Computed values

When the calcium niobium molybdenum oxide Ca₂NbMoO₆ [C2/m] is calculated with HSE06 hybrid DFT, the sizes of the largest moments within atomic spheres (Mo) is 1.60 μB.

We ran r2SCAN meta-GGA on Mg8RuPt2 [Immm] and found that its states at the Fermi level per eV per atom of its element (Ru 4d) is 0.85 and its states at the Fermi level per eV per atom of its element (Pt 5d) is 0.14.

We ran r²SCAN+rVV10 on C2H5K2NO5S2 [P21/c] and found that its electrons per atom (filled shells, N 2p) is 3.8, its band centre from the valence band top (filled shells, N 2p) is -8.00 eV, its electrons per atom (filled shells, H 1s) is 0.5, its band centre from the valence band top (filled shells, H 1s) is -6.84 eV, its electrons per atom (filled shells, S 3p) is 3.0 and its band centre from the valence band top (filled shells, S 3p) is -2.06 eV.

When the magnesium gallium vanadium oxide MgGa₂V₃O₈ [C2/m] is calculated with r²SCAN+U, the electrons per atom (filled shells, Ga 4s) is 0.5, the band centre from the Fermi level (filled shells, Ga 4s) is -8.62 eV, the electrons per atom (filled shells, Ga 4p) is 0.8, the band centre from the Fermi level (filled shells, Ga 4p) is -6.69 eV, the electrons per atom (filled shells, V 3d) is 3.2 and the band centre from the Fermi level (filled shells, V 3d) is -2.78 eV.

When the copper aluminum selenide CuAlSe₂ [R3m] is calculated with r2SCAN meta-GGA, the colour CIELAB (L*) is 58, the colour CIELAB (a*) is 2, the colour CIELAB (b*) is -1 and the colour CIELAB (C*) is 2.

We ran r2SCAN meta-GGA on Ca₄Pt intermetallic [I4₁/amd] and found that its unscreened plasma energy of free electrons is 2.83 eV, its lowest plasmon is 9.15 eV, its plasmonic quality −ε1/ε2 at 633 nm is 1.7, its sunlight absorbed by an opaque piece is 32 %, its daylight through a 10 nm film is 59 % and its width of hyperbolic range is 0.00 eV.

When HfTiZn₂In intermetallic [Amm2] is calculated with r2SCAN meta-GGA, the plasma frequency is 3.32 eV, the rms Fermi velocity is 3.98 ×10⁵ m/s, the resistivity times mean free path is 18.3 ×10⁻¹⁶ Ω m², the lowest plasma frequency is 2.89 eV, the highest plasma frequency is 3.89 eV and the resistivity times mean free path along best axis is 13.8 ×10⁻¹⁶ Ω m².

We ran r2SCAN meta-GGA on TaNb₂Mo₅ intermetallic [I4/mmm] and found that its electrons per atom (filled shells, Ta 5d) is 3.9, its band centre from the Fermi level (filled shells, Ta 5d) is -2.32 eV, its electrons per atom (filled shells, Nb 4d) is 4.2, its band centre from the Fermi level (filled shells, Nb 4d) is -2.23 eV, its electrons per atom (filled shells, Mo 4d) is 5.2 and its band centre from the Fermi level (filled shells, Mo 4d) is -2.29 eV.

We ran r2SCAN meta-GGA on Ta₃W₂Ir intermetallic [P4/mmm] and found that its mean interband ε2 from 800 to 2500 nm is 53.

We ran HSE06 hybrid DFT on Bi1 O7 P2 [P2₁] and found that its theoretical band gap is 0.0 eV.

We ran r2SCAN meta-GGA on Tl2CaMgBr6 [R-3] and found that its r2SCAN gap without the coupling is 4.20 eV.

When Ti₂Sn intermetallic [Pnma] is calculated with r2SCAN meta-GGA, the net moment is 0.0 μB per atom.

When the thallium cerium selenide TlCeSe₂ [R3̄m] is calculated with r²SCAN+rVV10, the mean Bader charge (Tl) is 0.56 e, the mean Bader charge (Ce) is 1.79 e and the mean Bader charge (Se) is -1.18 e.

When the nickel tin arsenide Ni₆SnAs [P4/mmm] is calculated with r2SCAN meta-GGA, the electrons per atom (filled shells, As 4s) is 1.7, the band centre from the Fermi level (filled shells, As 4s) is -12.83 eV, the electrons per atom (filled shells, As 4p) is 3.7 and the band centre from the Fermi level (filled shells, As 4p) is -5.90 eV.

When the strontium copper silver arsenide SrCuAgAs₂ [P4/nmm] is calculated with r2SCAN meta-GGA, the unscreened plasma energy of free electrons is 4.50 eV, the least unscreened plasma energy over polarisations is 1.50 eV, the lowest plasmon is 1.93 eV, the width of clear window above plasmon is 0.00 eV, the sunlight absorbed by an opaque piece is 48 % and the daylight through a 10 nm film is 42 %.

We ran r2SCAN meta-GGA on Rh4Zn3Sn [R-3m] and found that its unscreened plasma energy of free electrons is 5.45 eV, its least unscreened plasma energy over polarisations is 5.33 eV, its lowest plasmon is 15.27 eV, its sunlight absorbed by an opaque piece is 43 %, its daylight through a 10 nm film is 25 % and its width of hyperbolic range is 0.00 eV.

We ran r2SCAN meta-GGA on the lanthanum rhodium platinum nitride La₆Rh₂PtN [R3] and found that its states at the Fermi level per eV per atom of its element (La 5d) is 0.91, its states at the Fermi level per eV per atom of its element (La 4f) is 0.088, its states at the Fermi level per eV per atom of its element (Rh 4d) is 0.20, its states at the Fermi level per eV per atom of its element (Pt 5d) is 0.10 and its states at the Fermi level per eV per atom of its element (N 2p) is 0.090.

We ran r2SCAN meta-GGA on Mn2Fe3Al3 [Immm] and found that its field gradient Vzz (Mn) is 1.10 ×10²¹ V/m², its field gradient's asymmetry (Mn) is 0.11, its quadrupole coupling size (Mn) is 8.75 MHz and its highest NQR line (Mn) is 2.62 MHz.

We ran r2SCAN meta-GGA on Ag₈InGa₄ intermetallic [C2/m] and found that its permittivity at 633 nm (ε1) is -23 and its permittivity at 633 nm (ε2) is 17.

We ran r2SCAN meta-GGA on monazite-type CaSeO₄ and found that its elastic constant (C44) is 36.8 GPa, its elastic constant (C55) is 30.8 GPa, its elastic constant (C66) is 29.7 GPa, its elastic constant (C15) is 4.3 GPa, its elastic constant (C25) is -4.5 GPa and its elastic constant (C35) is -8.8 GPa.

We ran HSE06 hybrid DFT on C₆H₆IN [P3₂] and found that its theoretical least direct gap is 4.25 eV, its theoretical band gap with spin-orbit coupling is 4.01 eV and its theoretical least direct gap with spin-orbit coupling is 4.22 eV.

When ScAu₂In intermetallic [P4/mmm] is calculated with r2SCAN meta-GGA, the electrons per atom (filled shells, Sc 3d) is 1.9, the band centre from the Fermi level (filled shells, Sc 3d) is -2.84 eV, the electrons per atom (filled shells, Au 5d) is 9.6, the band centre from the Fermi level (filled shells, Au 5d) is -5.17 eV, the electrons per atom (filled shells, In 5s) is 1.4 and the band centre from the Fermi level (filled shells, In 5s) is -5.50 eV.

When GdNiAl₂ intermetallic [Cmcm] is calculated with r2SCAN meta-GGA, the unscreened plasma energy of free electrons is 3.83 eV, the least unscreened plasma energy over polarisations is 3.29 eV, the lowest plasmon is 14.77 eV, the plasmonic quality −ε1/ε2 at 633 nm is 0.01, the sunlight absorbed by an opaque piece is 44 % and the daylight through a 10 nm film is 24 %.

When C₁₈H₃₈Cl₄CrO₄Zn₂ [P1̄] is calculated with r²SCAN+rVV10, the mean Bader basin volume (Cr) is 10.9 Å³, the mean Bader basin volume (Zn) is 13.9 Å³, the mean Bader basin volume (H) is 6.7 Å³, the mean Bader basin volume (C) is 8.9 Å³, the mean Bader basin volume (O) is 11.5 Å³ and the mean Bader basin volume (Cl) is 29.2 Å³.

When the uranium silicide USi₃ [Pm3̄m] is calculated with r2SCAN meta-GGA, the mean Bader charge (U) is 1.16 e and the mean Bader charge (Si) is -0.39 e.

When C₁₁H₁₀Br₂N₄ [C2/c] is calculated with HSE06 hybrid DFT, the theoretical band gap is 3.8 eV.

We ran r2SCAN meta-GGA on Ba₂ZnGa intermetallic [P2₁/m] and found that its field gradient Vzz (Zn) is -7.47 ×10²¹ V/m², its field gradient's asymmetry (Zn) is 0.35, its quadrupole coupling size (Zn) is 22.0 MHz, its highest NQR line (Zn) is 6.46 MHz, its field gradient Vzz (Ga) is 5.49 ×10²¹ V/m² and its field gradient's asymmetry (Ga) is 0.84.

When the lanthanum manganese aluminum selenide La₃MnAlSe₇ [P6₃] is calculated with r²SCAN+rVV10, the elastic constant (C11) is 95.0 GPa, the elastic constant (C12) is 30.8 GPa, the elastic constant (C13) is 45.1 GPa, the elastic constant (C33) is 61.3 GPa and the elastic constant (C44) is 32.8 GPa.

We ran r²SCAN+rVV10 on Ba2 Ge1 Se4 [P2₁/m] and found that its gap slope with pressure is -52.5 meV/GPa, its theoretical gap slope with log volume is 1.60 eV, its theoretical least direct gap slope with log volume is 1.60 eV and its hydrostatic bulk modulus is 30.6 GPa.

When C1 F2 Ho2 [P3̄m1] is calculated with r2SCAN meta-GGA, the distance to the next valence band is 0.00 eV.

We ran r2SCAN meta-GGA on ScCu2Zn [Fm-3m] and found that its permittivity at 633 nm (ε1) is -10 and its permittivity at 633 nm (ε2) is 8.3.

We ran r2SCAN meta-GGA on ScMg₂Sn₂ intermetallic [Cmcm] and found that its mean Bader basin volume (Sc) is 13.5 Å³, its mean Bader basin volume (Mg) is 13.2 Å³ and its mean Bader basin volume (Sn) is 36.9 Å³.